Simulation summary

Within hybrid DFT (HSE06), a neutral Al vacancy (next to 2 As and 2 Sb) in Ga2Al2AsSb3 (space group P1) (32-atom cell, from the pure elements) (remark: doubtful: it includes the strain energy of another functional's geometry) is found to have a formation enthalpy of 3.60 eV.
Within vdW-DF-cx, the (11$\bar{2}$0) V$_{6}$Mo surface (space group R$\bar{3}$) (16.7-Å-thick slab) is found to have an electron work function of 4.25 eV.
A Vac$_{\mathrm{Sr}}$ (q = 0) center in Sr$_{3}$PtGa$_{3}$Ge$_{2}$ (space group P31m) (27-atom supercell, referenced to the pure elements) was studied in hybrid DFT (HSE06) (remark: doubtful: it includes the strain energy of another functional's geometry), where its formation enthalpy equals 2.79 eV.
Within optPBE-vdW, the (0001) Mg$_{4}$Zn$_{3}$ surface (space group P6$_{3}$/m) (9.2-Å-thick slab) (remark: doubtful: it includes the strain energy of another functional's geometry) is found to have a surface energy of 0.63 J/m².
Ru$_{2}$NiAl$_{2}$ (space group I4mm) was studied in optB86b-vdW (remark: doubtful: it includes the strain energy of another functional's geometry), where its enthalpy of formation equals -0.41 eV per atom.
Ga$_{5}$Sb$_{2}$AsSe$_{3}$ (space group Pmm2) was studied in DFT (r2SCAN), where its shear sound speed (polycrystalline) equals 2.170 km/s and its Debye temperature derived from elastic moduli equals 239.5 K.
Within hybrid DFT (HSE06), a Cs$_{\mathrm{Rb}}$ center (site 1 of 2) in Rb$_{2}$Mo$_{3}$As$_{3}$ (space group P$\bar{6}$m2) (1 out of 8) is found to have a substitution energy E$_{sub}$ of -0.07 eV.
A neutral In vacancy (next to 4 N) in In4N2PAs (space group P3m1) (32-atom cell) was studied in hybrid DFT (HSE06), where its D(E) averaged from about 0.4 eV below to about 0.4 eV above E$_{F}$ equals 0.258 states/eV per atom.
Within r²SCAN0, a Mg$_{\mathrm{Si}}$ (q = 0) center in MgAg$_{2}$SiS$_{4}$ (space group I$\bar{4}$2m) (32-atom host supercell) (remark: doubtful) is found to have a total spin magnetic moment of the cell of 2 Bohr magnetons.
Within optB88-vdW, a Vac$_{\mathrm{Hf}}$ (q = 0) center in HfZr$_{3}$Sb$_{2}$P$_{2}$ (space group P3m1) (32-atom host supercell) is found to have a D(E) averaged from about 0.4 eV below to about 0.4 eV above E$_{F}$ of 0.475 states/eV per atom.
In substituting for Hg in AgHg2AlTe4 (space group I-42m) (10% In) was studied in DFT (PBEsol), where its calculated E$_{gap}$ (HOMO-LUMO) equals 0.000 eV.
ScCoGe (space group P$\bar{6}$2m) was studied in OFR2 (remark: doubtful: it includes the strain energy of another functional's geometry), where its enthalpy of formation equals -0.69 eV per atom.
Within hybrid DFT (HSE06), Re substituting for Ta in D022 TaAl3 (space group I4/mmm) (1 in 9) is found to have a substitution energy E$_{sub}$ of 1.10 eV.
A (110) film of YSi2 (about 8 Å thick, with La for the outermost Y) was studied in DFT (r2SCAN), where its electron work function equals 3.37 eV.
A Sn$_{\mathrm{Se}}$ center in wurtzite ZnSe (1 out of 18) was studied in DFT (r2SCAN), where its total spin magnetic moment of the cell equals 2 Bohr magnetons and its largest on-site spin moment equals 0.361 Bohr magnetons.
A Pb$_{\mathrm{Ga}}$ center in GaSBr (space group Pmn2$_{1}$) (1 out of 8) was studied in r²SCAN+D3(BJ), where its substitution energy E$_{sub}$ equals 1.88 eV.